formula  space group  case  functional  absorption edge at α = 10 μm⁻¹ [eV]  reflectance at 589 nm [%]  refractive index n (λ = 589 nm)  k (589 nm)  refractive index n (λ = 193 nm)  k (193 nm)
Na2TeF6  #163  -  HSE06 hybrid DFT  5.182  5.035  1.579  0.000  2.037  1.303
CaHF (calcium hydride fluoride)  #129  -  r2SCAN meta-GGA  4.693  6.954  1.716  0.000  1.849  0.719
BaAlCuS3  Cmcm  -  HSE06 hybrid DFT  3.221  21.64  2.738  0.048  2.739  1.413
CuLi2SbS4  #7  +1% biaxial strain in the (001) plane  GGA-PBEsol  1.463  18.00  2.265  0.623  1.920  1.769